formula & space group & method & result \\
\hline
Ca4AsSe2Cl & I4/mmm & PBE0 & c$_{44}$ 25.57 GPa; Hill-averaged Poisson ratio 0.220; v$_L$ (polycrystal) 5.011 km/s; polycrystalline shear wave velocity 3.004 km/s; θ$_D$ from elastic constants 332.9 K \\
Nb2Ti3Ir & R-3m & HSE06 & calculated E$_{gap}$ 0.00 eV \\
Mn2Ni3Ag & P4/mmm & GGA-PBEsol & B$_0$ 170 GPa \\
Zr2Ni2Ga & Cmmm & GGA-PBEsol & v$_L$ (polycrystal) 5.095 km/s; polycrystalline shear wave velocity 2.604 km/s; θ$_D$ from elastic constants 345.4 K \\